First-principles data

amorphous phase of In-Ga-Zn-O with 1:4:1 cation stoichiometry, In atom (bonded to 6 O; 3.35 Å from the defect) at interstitial H (charge -1; as a hydroxyl; nearest metals Ga at 2.2 Å, Ga at 2.7 Å, Ga at 2.7 Å, Ga at 2.8 Å and In at 3.0 Å) by LAK on r2SCAN geometries (remark: such values missed their lab check, which had only other elements; a learned potential made the glass; metals trap two of the electrons, and in HSE06 such forms are almost never as stable as charge +1; includes a lasting rearrangement of the glass) → ¹¹⁵In NMR quadrupolar coupling parameter C_Q 134 MHz
ordered Ga₀.₂₅Al₀.₇₅P [P4̄3m], Ge atom occupying a Ga lattice site, ordered phase of the alloy by DD-RSH-CAM → nearest-neighbour distance d_NN of Ge (neighbour: P), charge +1 2.35 Å, off-center displacement of Ge (charge state +1) 0.01 Å
clean AlSb(110), reaction PH3(g) → PH2* + H* (dissociative adsorption; PH2 goes to the Al atom and H to the Sb atom) at two bonded surface atoms (bare Al and bare Sb), 1.61 nm² cell by HSE06-D3(BJ)//r2SCAN+rVV10 (remark: r2SCAN+rVV10 missed its lab check on barriers) → activation barrier relative to the adsorbed state 1.46 eV, relative energy of the transition state (zero = separated reactants) 0.30 eV, E_a,rev 0.62 eV
parallel bilayer van der Waals heterostructure of MgCl₂ on PtSe₂ undergoing interlayer sliding from AbC AbC to AbC BcA, site order bottom to top, uppercase = anion, coherently strained layers by DFT-LDA (remark: not checked against measurements; the LDA lacks long-range dispersion) → interlayer binding energy (in AbC BcA stacking) 7.76 meV/Å²
sinoite (Si₂N₂O), defect pair of an O antisite on the N site and an Al atom occupying a Si lattice site, energetically preferred configuration in each charge state by DD-r2SCAN (remark: not checked against measurements) → relaxation volume ΔV_rel of the 0 charge state 2.9 Å³, strain derivative of the formation energy in charge state 0 under tensile biaxial strain in the (001) plane -56 meV/%, ∂E_form/∂ε for [100] uniaxial loading with free lateral relaxation, tensile strain positive, charge 0 -41 meV/%
H interstitial in amorphous In-Ti-O (In:Ti = 5:1), Δμ = 0 relative to ½H₂, E_F = CBM, sample 4 with 155 atoms by DD-PBE0 (remark: a learned potential made the glass; not checked against measurements) → formation energy at the most stable site in charge state +1 -0.48 eV, formation energy E_f at the most favorable site for charge -1, with the -1 state restricted to the hydride 0.31 eV
reaction AlH(N(CH3)3)* → AlH* + N(CH3)3* on Al-terminated D023-ZrAl3(110) by optB88-vdW//rev-vdW-DF2 (remark: this method puts whole depositions too far uphill) → reaction energy E_rxn, non-interacting separate adsorbates -0.08 eV
single C adatom on uncoated RuO₂(110) by rev-vdW-DF2 (remark: not checked against measurements; one such structure, met by chance) → E_ads relative to the isolated atom, incorporated or surface-restructured configuration -7.870 eV